Relaxed structures from a DFT study of P on Si's site next to Sc on Si's site in SiC (P63mc)

They can include metastable forms and reference structures, such as a clean host or a free molecule. Learned potentials proposed many of the starting structures, and made any amorphous part.

A periodic cell (C200PScSi198, charge +1, net moment 1 μB), relaxed in r2SCAN:
400
Lattice="15.3893 0 0 -7.6947 13.3275 0 0 0 20.1545" pbc="T T T"
Si 0.001 -0.001 -0.001
Si 3.077 0 -0.002
Si 6.156 0.001 -0.001
Si 9.233 0 -0.001
Si 12.311 0 0
Si 10.772 2.665 -0.001
Si 9.233 5.33 -0.001
Si -4.617 7.998 -0.002
Si 1.539 7.997 -0.002
Si 7.694 7.998 -0.001
Si -6.156 10.662 -0.002
Si -3.078 10.662 -0.001
Si 0 10.663 -0.001
Si 3.077 10.663 -0.001
Si 6.156 10.662 0
C 0.001 -0.001 1.891
C 3.077 -0.001 1.891
C 6.156 0.001 1.889
C 9.233 0 1.89
C 12.311 0 1.889
C -1.539 2.665 1.887
C 1.539 2.667 1.886
C 4.617 2.666 1.887
C 7.694 2.665 1.888
C 10.772 2.665 1.889
C -3.078 5.33 1.887
C 0 5.331 1.888
C 3.077 5.331 1.888
C 6.155 5.33 1.887
C 9.233 5.33 1.888
C -4.617 7.998 1.89
C -1.538 7.997 1.886
C 1.538 7.997 1.888
C 4.615 7.996 1.886
C 7.694 7.997 1.891
C -6.156 10.662 1.89
C -3.079 10.662 1.89
C 0 10.663 1.889
C 3.077 10.663 1.888
C 6.156 10.662 1.892
Si 0 1.779 2.514
Si 3.077 1.78 2.512
Si 6.155 1.777 2.517
Si 9.234 1.777 2.518
Si 12.311 1.777 2.517
Si -1.538 4.442 2.515
Si 1.538 4.443 2.516
Si 4.615 4.442 2.515
Si 7.694 4.442 2.516
Si 10.773 4.442 2.516
Si -3.075 7.107 2.512
Si 0 7.108 2.516
Si 3.076 7.108 2.516
Si 6.152 7.107 2.512
Si 9.233 7.106 2.513
Si -4.619 9.775 2.519
Si -1.538 9.773 2.516
Si 1.538 9.774 2.517
Si 4.614 9.773 2.515
Si 7.697 9.775 2.52
Si -6.156 12.436 2.52
Si -3.076 12.439 2.515
Si 0 12.44 2.518
Si 3.078 12.439 2.518
Si 6.155 12.44 2.518
C 0.001 1.78 4.41
C 3.077 1.781 4.408
C 6.155 1.777 4.415
C 9.233 1.777 4.415
C 12.312 1.777 4.415
C -1.538 4.442 4.411
C 1.538 4.442 4.415
C 4.614 4.442 4.413
C 7.693 4.442 4.413
C 10.773 4.442 4.413
C -3.073 7.105 4.407
C 0 7.107 4.414
C 3.075 7.107 4.413
C 6.149 7.105 4.407
C 9.233 7.106 4.41
C -4.618 9.775 4.423
C -1.538 9.773 4.413
C 1.538 9.773 4.413
C 4.613 9.771 4.409
C 7.698 9.775 4.424
C -6.155 12.435 4.425
C -3.076 12.44 4.413
C -0.001 12.44 4.417
C 3.078 12.439 4.416
C 6.156 12.44 4.415
Si -0.001 0.006 5.03
Si 3.08 0.006 5.018
Si 6.156 0.002 5.036
Si 9.234 0.001 5.037
Si 12.311 0.001 5.037
Si -1.539 2.667 5.033
Si 1.538 2.667 5.033
Si 4.616 2.667 5.032
Si 7.695 2.666 5.034
Si 10.773 2.665 5.035
Si -3.076 5.328 5.031
Si -0.001 5.331 5.035
Si 3.076 5.332 5.035
Si 6.153 5.329 5.031
Si 9.234 5.329 5.032
Si -4.61 7.989 5.018
Si -1.537 7.996 5.034
Si 1.538 7.997 5.035
Si 4.612 7.995 5.033
Si 7.687 7.99 5.018
Si -3.073 10.662 5.031
Si 0.001 10.662 5.035
Si 3.076 10.661 5.034
Si 6.148 10.66 5.029
Si -6.154 10.659 5.058
C 0.004 0.015 6.918
C 3.081 0.017 6.903
C 6.152 0.003 6.935
C 9.233 0.001 6.929
C 12.314 0.001 6.93
C -1.537 2.668 6.923
C 1.54 2.666 6.931
C 4.615 2.667 6.929
C 7.694 2.666 6.926
C 10.773 2.665 6.927
C -3.073 5.326 6.922
C 0 5.331 6.927
C 3.076 5.332 6.926
C 6.149 5.326 6.922
C 9.233 5.328 6.926
C -4.598 7.98 6.904
C -1.539 7.997 6.927
C 1.537 7.997 6.926
C 4.612 7.994 6.925
C 7.675 7.98 6.904
C -3.069 10.663 6.922
C 0.002 10.662 6.925
C 3.073 10.661 6.924
C 6.141 10.656 6.912
C -6.151 10.659 7.006
Si 1.549 0.888 7.539
Si 4.614 0.896 7.545
Si 7.687 6.204 7.549
Si 10.779 6.205 7.549
Si 9.232 8.814 7.508
Si -3.076 8.887 7.548
Si 6.147 8.883 7.548
Si -4.57 11.592 7.546
Si 7.696 0.891 7.556
Si 10.773 0.889 7.557
Si 13.849 0.897 7.558
Si -0.001 3.555 7.555
Si 3.077 3.56 7.556
Si 6.156 3.553 7.553
Si 9.235 3.55 7.555
Si 12.313 3.552 7.554
Si -1.538 6.219 7.556
Si 1.537 6.222 7.556
Si 4.613 6.219 7.555
Si 0.001 8.886 7.556
Si 3.074 8.886 7.556
Si 4.606 11.549 7.558
Si -1.528 11.55 7.559
Si 1.539 11.55 7.557
Si 7.642 11.575 7.554
C 7.675 6.172 9.447
C 10.79 6.176 9.447
C 9.233 8.536 9.35
C -3.093 8.906 9.45
C 6.154 8.886 9.449
C -4.436 11.736 9.411
C 7.504 11.664 9.389
C 1.6 0.864 9.47
C 4.587 0.908 9.477
C 7.687 0.893 9.452
C 10.771 0.891 9.453
C 13.848 0.924 9.454
C 0.008 3.548 9.453
C 6.153 3.544 9.45
C 9.233 3.545 9.452
C 3.078 3.565 9.455
C 12.312 3.553 9.451
C -1.537 6.223 9.454
C 1.537 6.223 9.453
C 4.612 6.22 9.453
C -0.001 8.888 9.453
C 3.073 8.886 9.453
C -1.504 11.553 9.456
C 1.537 11.554 9.453
C 4.579 11.551 9.454
Sc 9.223 10.594 9.929
P 3.114 0.025 10.069
Si 9.233 0 10.078
Si 12.311 0.003 10.077
Si 15.367 0.013 10.087
Si -1.539 2.68 10.085
Si 1.551 2.681 10.086
Si 4.613 2.697 10.091
Si 7.695 2.665 10.081
Si 10.775 2.664 10.08
Si -3.058 5.318 10.086
Si 0.005 5.334 10.079
Si 3.073 5.342 10.081
Si 6.134 5.316 10.085
Si 9.234 5.316 10.08
Si -4.576 7.942 10.097
Si 7.646 7.939 10.095
Si -1.536 8.003 10.08
Si 1.537 7.997 10.079
Si 4.607 7.998 10.08
Si -3.037 10.692 10.088
Si 0.016 10.662 10.082
Si 3.062 10.662 10.081
Si 6.116 10.676 10.081
Si -1.527 13.323 10.086
C 3.084 0.006 11.898
C 0 0.004 11.967
C 6.159 0.003 11.966
C 9.234 0.002 11.966
C 12.313 0.002 11.965
C -1.538 2.67 11.97
C 1.539 2.669 11.967
C 4.618 2.673 11.97
C 7.695 2.667 11.966
C 10.774 2.666 11.967
C -3.074 5.33 11.97
C 0 5.332 11.967
C 3.076 5.334 11.968
C 6.151 5.329 11.97
C 9.234 5.329 11.966
C -4.613 7.991 11.973
C -1.54 7.999 11.967
C 1.537 7.998 11.967
C 4.615 7.997 11.968
C 7.689 7.99 11.972
C -3.075 10.663 11.969
C 0.002 10.662 11.969
C 3.074 10.662 11.969
C 6.151 10.662 11.969
C 9.232 10.653 12.077
Si -0.002 1.779 12.602
Si 3.079 1.794 12.592
Si 6.159 1.781 12.601
Si 9.235 1.778 12.599
Si 12.312 1.778 12.6
Si -1.536 4.443 12.605
Si 1.538 4.449 12.602
Si 4.614 4.45 12.607
Si 7.694 4.443 12.601
Si 10.774 4.441 12.601
Si -3.073 7.105 12.607
Si 0.001 7.11 12.6
Si 3.075 7.111 12.601
Si 6.149 7.107 12.607
Si 9.232 7.104 12.603
Si -4.624 9.776 12.613
Si -1.535 9.774 12.603
Si 1.539 9.774 12.604
Si 4.614 9.775 12.602
Si 7.696 9.777 12.613
Si -6.168 12.419 12.592
Si -3.064 12.434 12.592
Si 0.006 12.438 12.601
Si 3.079 12.439 12.598
Si 6.153 12.437 12.6
C -0.001 1.78 14.493
C 3.079 1.773 14.481
C 6.156 1.779 14.492
C 9.234 1.778 14.492
C 12.312 1.777 14.493
C -1.538 4.443 14.496
C 1.539 4.443 14.494
C 4.615 4.443 14.496
C 7.694 4.444 14.494
C 10.773 4.443 14.494
C -3.076 7.106 14.497
C 0 7.109 14.493
C 3.077 7.109 14.495
C 6.153 7.106 14.497
C 9.233 7.109 14.496
C -4.605 9.765 14.507
C -1.537 9.775 14.495
C 1.538 9.774 14.496
C 4.614 9.774 14.496
C 7.682 9.767 14.509
C -3.084 12.443 14.482
C -0.001 12.44 14.493
C 3.078 12.44 14.493
C 6.158 12.439 14.494
C -6.149 12.456 14.49
Si 0.002 0.003 15.117
Si 3.077 0.003 15.12
Si 6.155 0.002 15.115
Si 9.235 0.001 15.118
Si 12.313 0 15.118
Si -1.54 2.666 15.119
Si 1.538 2.666 15.115
Si 4.618 2.666 15.115
Si 7.696 2.667 15.118
Si 10.773 2.666 15.118
Si -3.078 5.33 15.12
Si 0 5.332 15.119
Si 3.077 5.333 15.12
Si 6.155 5.331 15.12
Si 9.234 5.332 15.119
Si -4.614 7.994 15.124
Si -1.538 7.997 15.12
Si 1.538 7.998 15.119
Si 4.615 7.998 15.12
Si 7.691 7.996 15.124
Si -6.155 10.662 15.105
Si -3.077 10.66 15.12
Si 0.001 10.663 15.119
Si 3.077 10.663 15.119
Si 6.152 10.66 15.123
C 0 0 17.005
C 3.08 0.001 17.005
C 6.154 0 17.003
C 9.234 0.001 17.005
C 12.311 0 17.006
C -1.539 2.665 17.006
C 1.54 2.665 17.002
C 4.616 2.665 17.003
C 7.694 2.666 17.005
C 10.772 2.666 17.005
C -3.078 5.331 17.007
C 0 5.332 17.006
C 3.077 5.332 17.006
C 6.156 5.331 17.007
C 9.233 5.331 17.007
C -4.617 7.995 17.01
C -1.539 7.997 17.007
C 1.538 7.997 17.006
C 4.616 7.997 17.007
C 7.694 7.994 17.011
C -6.156 10.664 17
C -3.076 10.665 17.007
C 0 10.663 17.006
C 3.077 10.663 17.007
C 6.153 10.663 17.01
Si 1.539 0.888 17.635
Si 4.617 0.889 17.636
Si 7.695 0.889 17.634
Si 10.773 0.889 17.636
Si 13.85 0.888 17.636
Si 0 3.554 17.634
Si 3.078 3.555 17.635
Si 6.155 3.554 17.635
Si 9.234 3.554 17.636
Si 12.311 3.554 17.636
Si -1.539 6.22 17.636
Si 1.539 6.221 17.637
Si 4.616 6.22 17.637
Si 7.695 6.219 17.639
Si 10.772 6.219 17.639
Si -3.078 8.886 17.636
Si 0 8.886 17.637
Si 3.077 8.886 17.637
Si 6.155 8.886 17.638
Si 9.233 8.887 17.635
Si -4.618 11.551 17.634
Si -1.538 11.552 17.637
Si 1.539 11.551 17.637
Si 4.616 11.551 17.639
Si 7.695 11.55 17.635
C 1.539 0.889 19.531
C 4.617 0.888 19.531
C 7.694 0.888 19.53
C 10.772 0.888 19.531
C 13.851 0.888 19.532
C 0 3.554 19.529
C 3.078 3.554 19.53
C 6.155 3.553 19.53
C 9.233 3.553 19.531
C 12.311 3.553 19.531
C -1.539 6.22 19.531
C 1.539 6.22 19.531
C 4.616 6.219 19.531
C 7.694 6.219 19.533
C 10.772 6.219 19.533
C -3.078 8.886 19.531
C 0 8.886 19.531
C 3.077 8.886 19.531
C 6.155 8.885 19.533
C 9.233 8.886 19.531
C -4.617 11.551 19.531
C -1.539 11.551 19.532
C 1.538 11.551 19.531
C 4.616 11.551 19.534
C 7.695 11.551 19.532
Si -1.539 2.665 20.152
Si 1.539 2.666 20.151
Si 4.617 2.666 20.152
Si 7.694 2.665 20.152
Si -3.078 5.33 20.152
Si 0 5.331 20.152
Si 3.077 5.331 20.152
Si 6.155 5.33 20.152
Si -1.538 7.997 20.152
Si 4.615 7.997 20.152

A periodic cell (C200PScSi198), relaxed in r2SCAN:
400
Lattice="15.3893 0 0 -7.6947 13.3275 0 0 0 20.1545" pbc="T T T"
Si 3.078 0.001 -0.001
Si 6.155 0.001 0
Si 9.233 0 -0.002
Si -1.539 2.666 -0.002
Si 1.54 2.666 0
Si 4.617 2.666 0
Si 7.694 2.666 0
Si 10.773 2.666 -0.001
Si -3.078 5.331 -0.001
Si 0 5.331 0
Si 3.078 5.331 0.001
Si 6.155 5.331 0.001
Si 9.234 5.332 0
Si -4.617 7.997 -0.001
Si -1.539 7.997 -0.001
Si 1.538 7.997 -0.001
Si 4.616 7.997 -0.002
Si 7.695 7.997 -0.001
Si -3.078 10.661 -0.001
Si -0.001 10.662 -0.001
Si 3.077 10.662 -0.001
Si 6.155 10.662 -0.002
C 3.077 0.001 1.89
C 6.155 0.001 1.89
C 9.234 0 1.886
C 12.311 0 1.887
C 15.388 0 1.885
C -1.539 2.666 1.887
C 1.539 2.665 1.89
C 4.617 2.666 1.89
C 7.694 2.665 1.89
C 10.773 2.666 1.887
C -3.078 5.331 1.889
C -0.001 5.331 1.889
C 3.078 5.331 1.891
C 6.154 5.331 1.891
C 9.234 5.332 1.889
C -4.617 7.997 1.889
C -1.539 7.997 1.89
C 1.538 7.997 1.888
C 4.616 7.998 1.886
C 7.695 7.998 1.887
C -6.156 10.661 1.887
C -3.078 10.661 1.889
C -0.001 10.662 1.889
C 3.077 10.663 1.888
C 6.155 10.663 1.888
Si -0.001 1.776 2.515
Si 3.08 1.779 2.522
Si 6.153 1.779 2.523
Si 9.235 1.776 2.516
Si 12.311 1.777 2.517
Si -1.539 4.443 2.519
Si 1.538 4.443 2.52
Si 4.617 4.44 2.524
Si 7.695 4.443 2.519
Si 10.772 4.443 2.519
Si -3.078 7.108 2.519
Si 0 7.108 2.52
Si 3.078 7.11 2.516
Si 6.155 7.11 2.516
Si 9.233 7.108 2.519
Si -4.617 9.773 2.518
Si -1.54 9.773 2.52
Si 1.539 9.774 2.518
Si 4.616 9.774 2.517
Si 7.694 9.774 2.517
Si -6.159 12.438 2.513
Si -3.077 12.438 2.516
Si 0.001 12.439 2.517
Si 3.077 12.439 2.518
Si 6.155 12.439 2.517
C -0.003 1.774 4.409
C 3.081 1.778 4.421
C 6.153 1.778 4.422
C 9.237 1.775 4.407
C 12.311 1.776 4.412
C -1.539 4.442 4.415
C 1.538 4.442 4.415
C 4.617 4.439 4.424
C 7.695 4.444 4.412
C 10.772 4.443 4.414
C -3.078 7.108 4.416
C 0 7.108 4.416
C 3.078 7.113 4.408
C 6.155 7.114 4.408
C 9.233 7.109 4.415
C -4.618 9.774 4.416
C -1.54 9.774 4.417
C 1.539 9.775 4.413
C 4.616 9.776 4.413
C 7.694 9.775 4.413
C -6.161 12.437 4.407
C -3.078 12.437 4.412
C 0.001 12.438 4.412
C 3.078 12.439 4.414
C 6.155 12.439 4.414
Si 9.234 0.001 5.036
Si 12.31 0.001 5.037
Si 15.387 0 5.034
Si 1.534 2.662 5.032
Si 7.701 2.664 5.031
Si 10.773 2.665 5.035
Si 13.849 2.665 5.035
Si -3.078 5.33 5.038
Si 0 5.33 5.04
Si 3.077 5.338 5.032
Si 6.157 5.338 5.031
Si 9.233 5.331 5.039
Si -1.539 7.996 5.039
Si 1.539 7.998 5.036
Si 4.616 7.999 5.035
Si 7.693 7.998 5.035
Si 10.771 7.995 5.037
Si -3.08 10.662 5.038
Si 0.001 10.662 5.036
Si 3.077 10.663 5.037
Si 6.154 10.663 5.036
Si 9.231 10.662 5.034
Si -4.622 13.323 5.019
Si -1.536 13.325 5.033
Si 4.618 2.665 5.067
C 0 -0.001 6.931
C 9.232 0 6.927
C 12.311 0 6.927
C 1.527 2.655 6.916
C 7.71 2.661 6.907
C 10.777 2.664 6.923
C 13.848 2.663 6.923
C -3.078 5.33 6.927
C 0.001 5.329 6.931
C 3.076 5.347 6.909
C 6.158 5.349 6.907
C 9.234 5.332 6.929
C -4.618 7.996 6.927
C -1.54 7.997 6.929
C 1.538 8.001 6.924
C 4.616 8.001 6.925
C 7.695 8.003 6.924
C -3.082 10.663 6.936
C 0.001 10.66 6.925
C 3.077 10.664 6.926
C 6.154 10.663 6.926
C 9.23 10.661 6.928
C -4.631 13.314 6.9
C -1.535 13.319 6.919
C 4.618 2.661 6.992
Si 4.603 0.836 7.542
Si 1.546 0.883 7.537
Si -4.626 11.551 7.545
Si 7.691 0.893 7.551
Si 10.772 0.89 7.557
Si 13.849 0.89 7.555
Si -0.006 3.549 7.559
Si 3.037 3.583 7.556
Si 6.205 3.585 7.553
Si 9.241 3.552 7.56
Si 12.312 3.552 7.557
Si -1.539 6.218 7.559
Si 1.538 6.227 7.56
Si 4.617 6.221 7.552
Si 7.697 6.228 7.56
Si 10.773 6.218 7.558
Si -3.08 8.882 7.557
Si 0.001 8.885 7.558
Si 3.077 8.887 7.557
Si 6.154 8.886 7.557
Si 9.232 8.884 7.556
Si -1.533 11.544 7.56
Si 7.689 11.548 7.556
Si 1.538 11.552 7.557
Si 4.614 11.551 7.557
C 4.554 0.615 9.398
C 7.671 0.894 9.449
C 2.886 3.674 9.38
C 6.366 3.682 9.374
C 4.618 6.222 9.449
C 1.596 0.85 9.467
C 10.773 0.888 9.454
C 13.861 0.886 9.453
C -0.032 3.537 9.455
C 9.28 3.553 9.455
C 12.316 3.553 9.453
C -1.541 6.22 9.454
C 10.779 6.223 9.453
C 1.52 6.258 9.455
C 7.72 6.265 9.454
C -3.085 8.889 9.453
C -0.002 8.886 9.453
C 3.077 8.891 9.454
C 6.155 8.89 9.453
C 9.241 8.895 9.452
C -1.52 11.515 9.456
C 7.687 11.546 9.454
C -4.651 11.563 9.478
C 1.538 11.552 9.454
C 4.615 11.552 9.453
Sc 4.63 2.674 9.981
Si 9.225 0.003 10.076
Si 1.525 2.691 10.078
Si 7.729 2.691 10.069
Si 10.789 2.666 10.08
Si 13.839 2.664 10.081
Si -3.077 5.33 10.076
Si 0 5.331 10.074
Si 9.24 5.335 10.074
Si 3.051 5.358 10.069
Si 6.19 5.36 10.067
Si -4.617 7.995 10.078
Si -1.538 7.997 10.076
Si 1.532 8.01 10.079
Si 4.616 7.997 10.075
Si 7.702 8.014 10.079
Si 0.01 10.648 10.08
Si 9.207 10.647 10.089
Si -3.066 10.654 10.083
Si 3.077 10.665 10.077
Si 6.146 10.66 10.078
P -4.612 13.281 10.062
Si -1.539 13.278 10.08
Si 4.617 13.325 10.077
Si 7.691 13.313 10.084
C -4.617 13.319 11.897
C -0.001 0 11.966
C 6.157 -0.001 11.967
C 9.232 0.002 11.965
C 12.311 0.001 11.966
C 1.537 2.665 11.966
C 7.699 2.667 11.966
C 10.777 2.664 11.97
C 13.848 2.663 11.969
C -3.077 5.33 11.966
C 0 5.33 11.965
C 3.077 5.335 11.966
C 6.158 5.336 11.966
C 9.235 5.332 11.966
C -4.617 7.996 11.966
C -1.539 7.996 11.965
C 1.539 8.001 11.969
C 4.616 7.998 11.966
C 7.695 8.002 11.969
C -3.078 10.658 11.966
C 0.003 10.661 11.969
C 3.077 10.664 11.967
C 6.153 10.663 11.968
C 9.228 10.657 11.97
C 4.621 2.669 12.122
Si -0.001 1.781 12.598
Si 3.087 1.797 12.602
Si 6.154 1.786 12.616
Si 9.233 1.781 12.598
Si 12.311 1.777 12.602
Si -1.538 4.442 12.597
Si 1.543 4.446 12.597
Si 4.619 4.442 12.614
Si 7.693 4.444 12.596
Si 10.772 4.442 12.597
Si -3.078 7.106 12.596
Si 0.002 7.107 12.596
Si 3.077 7.108 12.598
Si 6.155 7.107 12.597
Si 9.232 7.107 12.597
Si -4.618 9.768 12.599
Si -1.534 9.77 12.598
Si 1.54 9.774 12.602
Si 4.614 9.773 12.598
Si 7.688 9.77 12.604
Si -6.167 12.43 12.589
Si -3.064 12.432 12.589
Si 0.002 12.438 12.599
Si 3.076 12.44 12.596
Si 6.151 12.438 12.599
C -0.003 1.777 14.492
C 3.063 1.76 14.5
C 6.173 1.769 14.513
C 9.237 1.777 14.494
C 12.312 1.777 14.496
C -1.539 4.443 14.493
C 1.541 4.441 14.494
C 7.693 4.443 14.496
C 10.772 4.443 14.493
C 4.617 4.461 14.514
C -3.078 7.108 14.492
C 0 7.108 14.492
C 3.077 7.111 14.495
C 6.156 7.112 14.494
C 9.233 7.108 14.493
C -4.617 9.773 14.491
C -1.54 9.774 14.492
C 1.539 9.774 14.496
C 4.616 9.775 14.493
C 7.694 9.775 14.496
C -6.151 12.44 14.481
C -3.084 12.443 14.483
C 0.001 12.437 14.494
C 3.078 12.44 14.492
C 6.156 12.439 14.492
Si 0 0.002 15.112
Si 3.075 -0.001 15.122
Si 6.159 0.001 15.12
Si 9.234 0.001 15.116
Si 12.31 0.001 15.117
Si -1.54 2.666 15.116
Si 1.536 2.663 15.119
Si 4.619 2.666 15.102
Si 7.699 2.665 15.123
Si 10.773 2.666 15.117
Si -3.078 5.331 15.115
Si 0.002 5.33 15.116
Si 3.079 5.335 15.123
Si 6.156 5.335 15.123
Si 9.232 5.33 15.116
Si -1.539 7.995 15.116
Si 1.539 7.997 15.117
Si 4.616 7.997 15.117
Si 7.694 7.996 15.117
Si 10.772 7.994 15.115
Si -6.155 10.661 15.113
Si -3.079 10.663 15.113
Si 0.001 10.662 15.117
Si 3.078 10.663 15.117
Si 6.154 10.662 15.117
C 0.002 -0.001 17.002
C 9.233 0 17.005
C 12.311 0 17.005
C -1.539 2.666 17.005
C 1.538 2.666 17.007
C 4.615 2.665 17.001
C 7.697 2.667 17.011
C 10.773 2.666 17.006
C -3.078 5.331 17.005
C 0 5.331 17.006
C 3.075 5.333 17.011
C 6.158 5.333 17.012
C 9.234 5.332 17.007
C -4.617 7.997 17.004
C -1.539 7.997 17.004
C 1.538 7.997 17.006
C 4.616 7.997 17.006
C 7.695 7.997 17.006
C -6.155 10.663 17.002
C -3.078 10.663 17.003
C -0.001 10.662 17.006
C 3.078 10.663 17.005
C 6.155 10.662 17.005
C -4.617 13.324 17.008
C -1.541 13.324 17.008
Si 1.539 0.889 17.635
Si 4.617 0.89 17.635
Si 7.694 0.889 17.636
Si 10.772 0.889 17.635
Si 13.85 0.889 17.633
Si 0 3.555 17.637
Si 3.079 3.554 17.635
Si 6.154 3.554 17.635
Si 9.234 3.555 17.639
Si 12.311 3.554 17.635
Si -1.539 6.219 17.635
Si 1.538 6.22 17.639
Si 4.617 6.22 17.638
Si 7.695 6.22 17.639
Si 10.773 6.219 17.635
Si -3.078 8.885 17.634
Si 0 8.885 17.636
Si 3.077 8.885 17.635
Si 6.155 8.885 17.635
Si 9.234 8.885 17.634
Si -4.616 11.55 17.637
Si -1.539 11.55 17.637
Si 1.538 11.551 17.635
Si 4.616 11.551 17.636
Si 7.694 11.55 17.634
C 1.539 0.888 19.531
C 4.616 0.889 19.531
C 7.694 0.888 19.531
C 10.772 0.889 19.53
C 13.85 0.889 19.529
C 0 3.554 19.532
C 3.078 3.554 19.532
C 6.155 3.554 19.532
C 9.234 3.555 19.533
C 12.312 3.555 19.53
C -1.539 6.22 19.531
C 1.538 6.22 19.534
C 4.616 6.22 19.533
C 7.695 6.22 19.534
C 10.773 6.22 19.531
C -3.078 8.885 19.53
C -0.001 8.885 19.531
C 3.077 8.885 19.531
C 6.156 8.885 19.53
C 9.234 8.885 19.529
C -1.54 11.55 19.533
C -4.617 11.55 19.532
C 1.538 11.55 19.531
C 4.616 11.551 19.531
C 7.695 11.55 19.529
Si -0.001 0 20.151
Si 12.311 0 20.152
Si -6.156 10.661 20.152
